Crystal  Space group  System  Method  Remark  Result
uncovered (110) face of molybdenum  -  band of the skeletal bend at CH bonded to two C and three Mo (the highest in wavenumber of 5 such; one mode per cell) at the reacting site after the step Pt(MeCp)Me3 → Pt(MeCp)Me2* + Me*, supercell cross-section 1.1 nm²  GGA-PBEsol  such values missed their lab check in r2SCAN+rVV10; other bonds also changed, which the equation doesn't show; the product may have lower forms  harmonic frequency 659 1/cm
amorphous HfO2 with a surface fluorine concentration of 6.7 at./nm²  -  band of the symmetric Hf-F stretch of F bonded to two Hf (one mode per cell), supercell cross-section 1.2 nm²  rev-vdW-DF2  such values missed their lab check in r2SCAN+rVV10; one small patch, and a learned potential made the glass  harmonic frequency 486 1/cm
bare α-quartz SiO2(0001), closed by siloxane bridges  -  band of the antisymmetric C-H stretch of CH3 bonded to N (the lower in wavenumber of 2 such; 2 modes per cell) at the reacting site after the step SiMe3(NMe2) → SiMe3* + NMe2*, 1.4 nm² cell  GGA-PBEsol  such values missed their lab check in r2SCAN+rVV10; the product may have lower forms  ω_harm (intensity-weighted mean) 2946 1/cm
zinc-blende boron nitride  -  interstitial B (B_{i}), charge 0, C2v symmetry, local vibrational mode: the 2nd highest of 3, mostly of atoms other than the defect's B  r²SCAN  may lie within the host's longitudinal optical band  harmonic vibrational frequency 1368 1/cm
AlN(0001), with OH on three in four of the top Al atoms and H2O on the rest  -  band of the Al-O stretch of OH bonded to Al (mixed with the motion of the slab's own bonds; the lower in wavenumber of 2 such; 8 modes per cell), 1.0 nm² cell  r2SCAN+rVV10  the slab has an unscreened polarization field; noisy force constants  ω_harm (intensity-weighted mean) 706 1/cm; ν̃_harm with H replaced by ²H 714 1/cm
wurtzite GaN  P63mc  Fe on Ga's site next to interstitial Be, charge +2, Cs symmetry, local vibrational mode: the highest of 5  PBEsol at r2SCAN's lattice  -  harmonic vibrational frequency 828 1/cm
anatase titanium dioxide  I4_1/amd, no. 141  Mg-on-Ti substitution neighboring interstitial H (Mg_{Ti}–H_{i}), charge -1, C1 but nearly Cs symmetry, local vibrational mode: the highest of 2, mainly a stretch of O-H  PBEsol at r2SCAN's lattice  -  harmonic vibrational frequency 3462 1/cm
amorphous InGaZnO4 with 6.9 OH per nm²  -  band of the rock of CH3 bonded to Ga (mixed with the Ga-O stretch of OH bonded to Ga; the lower in wavenumber of 2 such; 2 modes per cell) at the reacting site before the step O-GaMe2* + H2O → O-GaMe(OH)* + CH4 (earlier: GaMe3 binds at O-H and loses Me as CH4), 1.2 nm² cell  r2SCAN+rVV10  such values missed their lab check in r2SCAN+rVV10; one small patch, and a learned potential made the glass  ω_harm (intensity-weighted mean) 694 1/cm; ν̃_harm with H replaced by ²H 529 1/cm
zinc-blende CdTe  F-43m  Na on Cd's site next to interstitial H, charge 0, C3v symmetry, local vibrational mode: the 4th highest of 4, mostly of atoms other than the defect's H and Na, 2-fold degenerate  r²SCAN  may lie within the host's longitudinal optical band  harmonic vibrational frequency 161 1/cm
H-passivated Si(111) surface with one H bonded to each top-layer Si  -  band of the torsion of CH3 bonded to N (mixed with the Hf-N stretch of N bonded to two C and Hf; torsion of CH3 bonded to C; one mode per cell) at the reacting site after the step Si-H* + Hf(NEtMe)4 → Si-Hf(NEtMe)3* + HNEtMe, supercell cross-section 1.2 nm²  GGA-PBEsol  the product may have lower forms  harmonic frequency 287 1/cm
(2×2)-O/Ir(111), 0.25 ML in fcc hollow sites  -  band of the symmetric C-H stretch of CH3 bonded to C (one mode per cell) at the reacting site after the step Ru(EtCp)2 → C14H17Ru* + H* (Ru(EtCp)2 dissociates at a C-H bond of an ethyl's CH3), supercell cross-section 1.0 nm²  rev-vdW-DF2  such values missed their lab check in r2SCAN+rVV10; the product may have lower forms  harmonic frequency 2931 1/cm
MgO(111) bearing 13.1 bridging OH per nm²  -  band of the symmetric N-C stretch of CH3 bonded to N (3 modes per cell) at the reacting site after the step O-H* + Hf(NMe2)4 → O-Hf(NMe2)3* + HNMe2, supercell cross-section 0.9 nm²  r2SCAN+rVV10  such values missed their lab check in r2SCAN+rVV10; the product may have lower forms  ω_harm (intensity-weighted mean) 962 1/cm; ν̃_harm with H replaced by ²H 831 1/cm
2H-tungsten diselenide  -  O-on-Se substitution neighboring a P-on-Se substitution (O_{Se}–P_{Se}), 2H polytype, at the measured lattice, charge -1, C3v symmetry, local vibrational mode: the 3rd highest of 5  HSE  -  harmonic vibrational frequency 412 1/cm
hexagonal La2O3  P-3m1  N on O's site next to Si on La's site, charge -2, at a 6-fold site of O, C1 but nearly Cs symmetry, local vibrational mode: the highest of 3, mainly a stretch of Si-N  RPBE at r2SCAN's lattice  its lab check passed, but had no case like this  harmonic vibrational frequency 636 1/cm
aluminum arsenide  -  Si-on-Al substitution neighboring a Te-on-As substitution (Si_{Al}–Te_{As}), charge 0, C3v symmetry, local vibrational mode: the highest of 3, 2-fold degenerate, in a phonon gap  RPBE at r2SCAN's lattice  its lab check passed, but had no case like this  harmonic mode frequency ω (64-site supercell, Brillouin zone sampled at one point) 325 1/cm
TiN(111) capped by a complete NH layer at the positions of the next N layer  -  band of the Mo-Cl stretch of Cl bonded to Mo (mixed with the antisymmetric Ti-N stretch of N bonded to Mo and three Ti; one mode per cell) at the reacting site after the step N-H* + MoO2Cl2 → N-MoO2Cl* + HCl, supercell cross-section 0.9 nm²  r2SCAN+rVV10  such values missed their lab check in r2SCAN+rVV10; an idealized termination; the product may have lower forms  harmonic frequency 383 1/cm; ν̃_harm with H replaced by ²H 380 1/cm
Si0.5Ge0.5(100), with OH on each dimer's Si and H on its Ge, on alternate sides of the row  -  band of the bend of GeH bonded to Ge and two Si (2 modes per cell) at the reacting site before the step O-H* + Hf(NMe2)4 → O-Hf(NMe2)3* + HNMe2, 1.2 nm² cell  GGA-PBEsol  one random arrangement of the alloy  ω_harm (intensity-weighted mean) 534 1/cm
β-Si3N4(0001) functionalized with NH2 at 6.0/nm² and NH at 6.0/nm²  -  band of the bend of NH bonded to two Si (the lower in wavenumber of 2 such; 3 modes per cell) at the reacting site before the step N-H* + HfI4 → N-HfI3* + HI, supercell cross-section 1.5 nm²  r2SCAN+rVV10  such values missed their lab check in r2SCAN+rVV10  ω_harm (intensity-weighted mean) 779 1/cm
uncovered (0001) face of ruthenium  -  band of the rock of CH3 bonded to C (the 3rd highest in wavenumber of 4 such; 2 modes per cell) at the reacting site before the step ZnEt* → Zn* + Et* (earlier: ZnEt2 dissociates at its bond to Et), supercell cross-section 1.0 nm²  r2SCAN+rVV10  such values missed their lab check in r2SCAN+rVV10  ω_harm (intensity-weighted mean) 994 1/cm; ν̃_harm with H replaced by ²H 752 1/cm
germanium  -  substitutional C dopant neighboring interstitial H (C_{Ge}–H_{i}), at the measured lattice, charge 0, C3v symmetry, local vibrational mode: the 2nd highest of 4, a bend or wag of H across its bond to C, 2-fold degenerate  r²SCAN  -  harmonic vibrational frequency 939 1/cm; harmonic mode frequency ω (64-site supercell, Brillouin zone sampled at one point) 939 1/cm; harmonic LVM frequency ω after D-for-H substitution at the defect 701 1/cm; vibrational frequency in the harmonic approximation with the defect's C labelled as ¹³C rather than ¹²C 936 1/cm
uncovered (111) face of platinum  -  band of the symmetric Pt-O stretch of O bonded to three Pt (one mode per cell) at the reacting site after the step MoO2Cl2 → MoOCl2* + O*, supercell cross-section 1.1 nm²  rev-vdW-DF2  such values missed their lab check in r2SCAN+rVV10; the product may have lower forms  harmonic frequency 450 1/cm
hydroxyl-terminated α-Al2O3(0001) (15.3 μ-OH/nm²)  -  band of the O-H stretch of hydrogen-bonded OH bonded to two Al and Ru (the higher in wavenumber of 2 such; one mode per cell) at the reacting site after the step O-H* + RuCp2 → O-Ru(C5H5)* + CpH, supercell cross-section 1.4 nm²  GGA-PBEsol  such values missed their lab check in r2SCAN+rVV10; the product may have lower forms  harmonic frequency 3442 1/cm
HZO  Pc, no. 7  C-on-O substitution neighboring a Mg-on-Hf substitution (C_{O}–Mg_{Hf}), polar orthorhombic phase, Hf and Zr in alternate (001) planes, charge -2, at a 3-fold site of O, C1 symmetry, local vibrational mode: the only one, mainly a stretch of O-C  HSE06 at r2SCAN's lattice  its lab check passed, but had no case like this  harmonic vibrational frequency 900 1/cm
rutile tin dioxide  P4_2/mnm, no. 136  Ga-on-Sn substitution neighboring a N-on-O substitution (Ga_{Sn}–N_{O}), charge +4, C1 symmetry, local vibrational mode: the 2nd highest of 4 found about its light atoms, an asymmetric O-N-O stretch  RPBE at r2SCAN's lattice  its lab check passed, but had no case like this  harmonic vibrational frequency 1128 1/cm